First-principles data

We ran r²SCAN + spin-orbit coupling on triclinic BaAg2GeSeS3 (space group P1, #1) and found that its valence-band spin splitting is 0.00 meV, its α (VB spin splitting) is 0.05 eV Å, its spin splitting of the conduction band is 0.00 meV and its spin-splitting coefficient αCB is 0.07 eV Å. When tetragonal CeP2S6 (space group P4_2/m, #84) is calculated with r²SCAN + spin-orbit coupling, the valence-band spin splitting is 0.00 meV, the α (VB spin splitting) is 0.00 eV Å, the spin splitting of the conduction band is 0.00 meV and the spin-splitting coefficient αCB is 0.00 eV Å. When cubic K4CaU3O12 (space group Im-3m, #229) is calculated with r²SCAN + spin-orbit coupling, the valence-band spin splitting is 0.00 meV, the α (VB spin splitting) is 0.00 eV Å, the spin splitting of the conduction band is 0.00 meV and the spin-splitting coefficient αCB is 0.00 eV Å. We ran r²SCAN + spin-orbit coupling on tetragonal SrMgSi2P4 (space group I-4, #82) and found that its valence-band spin splitting is 0.00 meV and its spin splitting of the conduction band is 0.00 meV. We ran r²SCAN + spin-orbit coupling on trigonal K2Ga2O(BO3)2 (space group P321, #150) and found that its valence-band spin splitting is 8 meV, its α (VB spin splitting) is 0.10 eV Å and its spin splitting of the conduction band is 0.00 meV. When monoclinic InBrF (space group C2/m, #12) is calculated with r²SCAN + spin-orbit coupling, the valence-band spin splitting is 0.00 meV, the α (VB spin splitting) is 0.00 eV Å, the spin splitting of the conduction band is 0.00 meV and the spin-splitting coefficient αCB is 0.00 eV Å. We ran r²SCAN + spin-orbit coupling on orthorhombic CaNb2S4 (space group Pbcm, #57) and found that its valence-band spin splitting is 0.00 meV, its α (VB spin splitting) is 0.00 eV Å, its spin splitting of the conduction band is 0.00 meV and its spin-splitting coefficient αCB is 0.00 eV Å. When monoclinic K2Pd(CO3)2 (space group C2/m, #12) is calculated with r²SCAN + spin-orbit coupling, the valence-band spin splitting is 0.00 meV, the α (VB spin splitting) is 0.00 eV Å, the spin splitting of the conduction band is 0.00 meV and the spin-splitting coefficient αCB is 0.00 eV Å.